compound, symmetry, observed, theory, result
Cl3I2Nb, #59, -, HSE06 hybrid DFT, computed E_g^dir 2.49 eV
C4O4Zn, #82, -, HSE06 hybrid DFT, computed E_g^dir 3.95 eV
Cd5Li4O27V8, #143, -, HSE06 hybrid DFT, computed E_g^dir 2.19 eV
CuLuO2, #166, -, HSE06 hybrid DFT, computed E_g^dir 4.08 eV
Mn2O3, R-3, "Mn2O3 (ζ, perovskite, P-1): band gap 0.45 eV (direct)", r2SCAN+U, computed E_g^dir 1.42 eV
O5Sb2Ti, #60, -, HSE06 hybrid DFT, computed E_g^dir 1.95 eV
Ra2PbO4, I4/mmm, -, HSE06 hybrid DFT, computed E_g^dir 3.00 eV; mass density 9.27 g/cm³; decomposition energy (negative if stable) -36 meV/atom
GaNaSTe, #46, -, r2SCAN+rVV10, computed E_g^dir 1.62 eV
ClF3I2Rb2, #6, -, HSE06 hybrid DFT, computed E_g^dir 3.82 eV
GeLi2S4Sn, #121, -, HSE06 hybrid DFT, computed E_g^dir 2.47 eV
Cl4I2K2Te, #87, -, HSE06 hybrid DFT, computed E_g^dir 2.85 eV
CsScSe4Sn, #6, -, r2SCAN+rVV10, computed E_g^dir 0.67 eV